[rev-vdW-DF2//r2SCAN+rVV10] Al(111) with a terrace F density of 3.6 per nm², etch step *AlF2 + *F → AlF3(g) (the Al is an adatom, and takes F from the terrace), 1.10 nm² cell (remark: not checked against measurements): reaction energy to the separated products = 0.59 eV, reaction energy with the products still adsorbed = -0.45 eV, E_des(product) = 1.04 eV, E_rxn to the adsorbed product (lowest-energy configuration found) = -0.82 eV, product desorption energy, starting from its lowest-energy adsorption mode found = 1.41 eV
[r2SCAN+rVV10] hydroxylated (101) surface of α-cristobalite SiO2, 4.9 OH nm⁻², all single silanols, reaction O-H* + O-Hf(NEtMe)3* → (O)2Hf(NEtMe)2* + HNEtMe (later ligand exchange; following O-H* + Hf(NEtMe)4 → O-Hf(NEtMe)3* + HNEtMe; the grafted Hf is bonded to one O and one OH of the surface), 1.63 nm² cell (remark: not checked against measurements): reaction energy to the separated products = -0.09 eV, best-site reaction energy, products separated = -0.28 eV, ΔEr to the adsorbed product state, prior to desorption = -0.43 eV, energy required to desorb the gaseous product = 0.34 eV
[optB88-vdW//r2SCAN+rVV10] bare (0001) face of cobalt, reaction Ru(EtCp)2 → C14H17Ru* + H* (by C-H scission; Ru(EtCp)2 = bis(ethylcyclopentadienyl)ruthenium) at a full inhibitor layer of ethanol (bound by EtOH → C2H5O* + ½ H2; 5.4 per nm²), less one molecule per cell,, 1.47 nm² cell (remark: not checked against measurements; the reference layer relaxed to a lower form): reaction energy to the adsorbed products, relative to the separated reactants = 0.09 eV
[HSE06-D3(BJ)//r2SCAN+rVV10] (0001) face of 4H-SiC with a single hydrogen atom on every outermost silicon, reaction Mo(CO)6 → Mo(CO)5* + CO, 0.98 nm² cell (remark: not checked against measurements; on the hexagonally stacked one of this polytype's two terraces): reaction energy to the adsorbed products, relative to the separated reactants = 0.43 eV, reaction energy to the fully separated products, referenced to the separated reactants = 0.62 eV, energy of desorption of the volatile product = 0.19 eV
[RPBE//rev-vdW-DF2] elementary step CH2C(O)CHCC(C)CC* + O* → CHC(O)CHCC(C)CC* + OH* on Ru(10-11) (remark: not checked against measurements): reaction energy relative to isolated adsorbed species, without coadsorbate interactions = 0.56 eV
[ωB97M-V//r2SCAN+rVV10] otherwise H-covered Ge/Si(001)-(2×1) with 1 ML Ge, reaction SiH2* → Si* + H2(g) (elimination from an adsorbed fragment; the group's H leaves with one of its own H atoms) bridging neighbouring atoms of two dimers in one row (Ge and Ge), 2.36 nm² cell (remark: not checked against measurements): reaction energy to the separated products = 1.40 eV, ΔEr to the adsorbed product state, prior to desorption = 1.37 eV, energy required to desorb the gaseous product = 0.03 eV
[ωB97M-V//r2SCAN+rVV10] aminated m-HfO2(001) (3.8 bridging NH2/nm², 3.8 bridging OH/nm²), etch step *Hf + *OH + HF(g) + NH3(g) → *Hf-F + H2O(g) + NH3(g) (HF turning OH into H2O, with NH3 as the proton's relay), 1.06 nm² cell (remark: not checked against measurements; other bonds change too; the surface is metastable, as it has a lower form): energy of the separated products relative to the separated reactants = -0.29 eV, energy of the adsorbed product state with respect to the separated reactants = -1.86 eV, total desorption energy of both gaseous products = 1.57 eV
[rev-vdW-DF2] reaction Ta(N(CH3)2)2N* + H* → Ta(N(CH3)2)N* + HN(CH3)2* on N-terminated ε-TaN(10-11) (remark: this method puts whole depositions too far uphill): reaction energy relative to isolated adsorbed species, without coadsorbate interactions = 1.24 eV